ωB97M-V//ωB97X-D3(BJ) predicts that the gas-phase dissociation BMe(PH3)⁻ → B(PH3)⁻ + CH3 (remark: not checked against measurements) has an E<sub>diss</sub> at 0 K of 3.21 eV.
r2SCAN on r2SCAN+rVV10 geometries gives a surface Cu atom (bonded to 9 Cu, and to Si of the adsorbate; level with the adsorbate-free surface's top heavy atom; Cu-Cu 2.48 to 2.55 Å, Cu-adsorbate Si 2.26 Å) beside reacted Si(nPr)Cl3 (split into C3H7Cl2Si (on Cu) and Cl (on Cu)) on bare Cu(111) slab (at a coverage of 1.14/nm²) (remark: other products may be lower) a net Bader charge of the copper atom in the ground state of -0.20 e and a Cu Bader charge (core-hole state, incl. hole charge) of 0.34 e.